Computed values

amorphous Si3N4 film surface with NH2 and NH site densities of 4.3 and 4.3 nm⁻², respectively, reaction N-H* + PH3 → N-PH2* + H2, 1.16 nm² slab cell, gas phase at 10 Pa by transition-state theory on r2SCAN+rVV10 (remark: this method missed its lab check on sticking probabilities; its edge-sharing tetrahedra may be unusually reactive; one patch of a glass that a learned potential made; the slab has a lower form) => log10(r_net / s⁻¹) per site at 150 °C, competing reactions neglected -24.1, log10(r_net / s⁻¹) per site at 250 °C, competing reactions neglected -19.4, log10(r_net / s⁻¹) per site at 350 °C, competing reactions neglected -16.2, log10(r_net / s⁻¹) per site at 450 °C, competing reactions neglected -13.9
SiOCH model surface of methylated a-SiO2 (2.8 Si-CH3/nm², 1.4 OH/nm²), reaction O-H* + Ru(EtCp)2 → O-Ru(EtCp)* + EtCpH (Ru(EtCp)2 = bis(ethylcyclopentadienyl)ruthenium) at a full inhibitor layer of hexamethyldisilazane (bound by SiMe3(NHSiMe3) + H* → SiC3H9* + SiC3H11N; 0.7 per nm²), 1.45 nm² slab cell, gas phase at 10 Pa by transition-state theory on r2SCAN+rVV10 (remark: not checked against measurements; one patch of a glass that a learned potential made; the slab may have a lower form; with estimated vibrations) => log10(r_net / s⁻¹) per site at 150 °C, competing reactions neglected -25.5, log10(r_net / s⁻¹) per site at 250 °C, competing reactions neglected -19.8, log10(r_net / s⁻¹) per site at 350 °C, competing reactions neglected -16.0
amorphous Al2O3 with 7.2 OH/nm², reaction O-H* + GaCl3 → O-GaCl2* + HCl at a full inhibitor layer of (dimethylamino)trimethylsilane (bound by SiMe3(NMe2) + H* → SiC3H9* + C2H7N; 2.7 per nm²), less one molecule per cell,, 1.11 nm² slab cell, gas phase at 10 Pa by transition-state theory on rev-vdW-DF2//r2SCAN+rVV10 (remark: not checked against measurements; from a constrained structure, not a true saddle; one patch of a glass that a learned potential made; the slab has a lower form; the true top may be higher; with estimated vibrations) => log10(r_net / s⁻¹) per site at 150 °C, competing reactions neglected -1.6, log10(r_net / s⁻¹) per site at 250 °C, competing reactions neglected 1.2, log10(r_net / s⁻¹) per site at 350 °C, competing reactions neglected 2.9
amorphous HfO2 with 6.7 OH/nm², reaction Hf(NEtMe)4 → HfC12H32N4(H)* (in which the surface's O-H bond parts, with what it took from the surface in brackets; Hf(NEtMe)4 = tetrakis(ethylmethylamido)hafnium) at a full inhibitor layer of aniline (bound by aniline + OH* → C6H6N* + H2O; 4.2 per nm²), 1.19 nm² slab cell, gas phase at 10 Pa by transition-state theory on rev-vdW-DF2//r2SCAN+rVV10 (remark: not checked against measurements; a product has no bond to the surface, and might desorb; a surface atom is drawn up, over an unknown barrier; an unconfirmed saddle; crowded by its periodic images; one patch of a glass that a learned potential made; the product can fall back, so it assumes a further step that takes 1 s; with estimated vibrations) => log10(r_net / s⁻¹) per site at 150 °C, competing reactions neglected -30.8, log10(r_net / s⁻¹) per site at 250 °C, competing reactions neglected -28.8, log10(r_net / s⁻¹) per site at 350 °C, competing reactions neglected -27.4
Si0.5Ge0.5(100), with OH on each dimer's Si and H on its Ge, on alternate sides of the row, reaction aniline → NHPh* + H* (by N-H scission, opening one of the surface's Si-Ge bonds), 1.22 nm² slab cell, gas phase at 10 Pa by transition-state theory on r2SCAN+rVV10 (remark: this method missed its lab check on sticking probabilities; a higher saddle may lie on the way; one random arrangement of the alloy; the product can fall back, so it assumes a further step that takes 1 s) => log10(r_net / s⁻¹) per site at 150 °C, competing reactions neglected -4.7, log10(r_net / s⁻¹) per site at 250 °C, competing reactions neglected -5.3, log10(r_net / s⁻¹) per site at 350 °C, competing reactions neglected -6.6, log10(r_net / s⁻¹) per site at 450 °C, competing reactions neglected -7.6
amorphous MoO3 with 4.1 OH/nm² (model of the native oxide on Mo), reaction O-H* + MoOCl4 → O-MoCl4(OH)*, 1.46 nm² slab cell, gas phase at 10 Pa by transition-state theory on rev-vdW-DF2//r2SCAN+rVV10 (remark: this method missed its lab check on sticking probabilities; an upper limit; from a constrained structure, not a true saddle; one patch of a glass that a learned potential made; the product can fall back, so it assumes a further step that takes 1 s; with estimated vibrations) => log10(r_net / s⁻¹) per site at 150 °C, competing reactions neglected -15.1, log10(r_net / s⁻¹) per site at 250 °C, competing reactions neglected -14.8, log10(r_net / s⁻¹) per site at 350 °C, competing reactions neglected -14.6, log10(r_net / s⁻¹) per site at 450 °C, competing reactions neglected -14.5
pristine W(110), reaction Mo(NtBu)2(NMe2)2 → Mo(NtBu)(NMe2)2* + NtBu* (Mo(NtBu)2(NMe2)2 = bis(tert-butylimido)bis(dimethylamido)molybdenum) at a full inhibitor layer of trimethoxy(propyl)silane (bound by Si(nPr)(OMe)3 → SiC5H13O2* + CH2O* + ½ H2; 2.0 per nm²), 1.48 nm² slab cell, gas phase at 10 Pa by transition-state theory on r2SCAN+rVV10 (remark: not checked against measurements; from a constrained structure, not a true saddle; its electronic state is in doubt; the final products' energy is unknown; with estimated vibrations) => log10(r_net / s⁻¹) per site at 150 °C, competing reactions neglected -90.6, log10(r_net / s⁻¹) per site at 250 °C, competing reactions neglected -74.5, log10(r_net / s⁻¹) per site at 350 °C, competing reactions neglected -63.6
amorphous Ta2O5 with 4.7 OH/nm², reaction O-H* + Ru(C6H6)(chd) → O-Ru(chd)(C6H6·H)* (Ru(C6H6)(chd) = (benzene)(1,3-cyclohexadiene)ruthenium), 1.27 nm² slab cell, gas phase at 10 Pa by transition-state theory on ωB97M-V//r2SCAN+rVV10 (remark: r2SCAN+rVV10 missed its lab check on sticking probabilities; a lower path may exist; one patch of a glass that a learned potential made; the product can fall back, so it assumes a further step that takes 1 s; the slab has a lower form; with estimated vibrations) => log10(r_net / s⁻¹) per site at 150 °C, competing reactions neglected -10.2, log10(r_net / s⁻¹) per site at 250 °C, competing reactions neglected -10.3, log10(r_net / s⁻¹) per site at 350 °C, competing reactions neglected -11.1, log10(r_net / s⁻¹) per site at 450 °C, competing reactions neglected -11.6